Calculated properties

1. MnPd9Au2 (P4/mmm): revTPSS DOS within ~0.4 eV of EF 1.051 states/eV per atom, near-EF spin polarization -0.34 %, maximum local spin moment 3.963 μ_B
2. Ba2PdTe (R-3m): PBEsol (remark: without LO-TO splitting) top zone-centre optical mode 113 cm⁻¹
3. Al4Si3GeO14 (R-3m), on the lattice of Sc4Si3GeO14: GW (G0W0@PBE) calculated electronic band gap 4.25 eV
4. LiTlTiF6 (P312), -1.5% biaxial strain in the (0001) plane: rSCAN calculated lowest direct bandgap 4.120 eV
5. Au8Zn2Cd (C2/m): vdW-DF3-opt2 (remark: doubtful: it includes the strain energy of another functional's geometry) ΔHf -0.14 eV per atom
6. Ag2Co5Cu (Cmmm): PBEsol ΔHf 0.36 eV per atom
7. Cr4Al11 (P-1), +1.2% uniaxial strain along [100]: TM DOS within ~0.4 eV of EF 0.469 states/eV per atom, near-EF spin polarization -32.53 %, maximum local spin moment 1.747 μ_B
8. CsRhS2 (R3m): MVS effective mass of electrons 0.57 m_e
9. ZrSeTe (I212121), +1% uniaxial strain along [010]: M06-2X lowest photon energy hν with α ≥ 10 μm⁻¹ 4.263 eV, spectral reflectance at 589 nm 15.94 %, n(589 nm) 2.329, 589 nm extinction coefficient 0.000, n(193 nm) 2.171, 193 nm extinction coefficient 1.650
10. Cr3Mn (Cmcm), on the lattice of Cr3Ru: r2SCAN DOS within ~0.2 eV of EF 1.206 states/eV per atom
11. PbRu2S6 (P-31m): HSE06 V/N 18.3 Å^3/atom
12. HfAlNbN3 (P3m1): PET-OMat-S (machine-learned potential) modulus of rigidity (Hill average) 130.6 GPa, Hill Young's modulus EH 333.6 GPa, elastic stiffness constant C11 399.0 GPa, elastic stiffness constant C12 173.2 GPa, elastic stiffness constant C13 166.6 GPa, elastic stiffness constant C33 432.6 GPa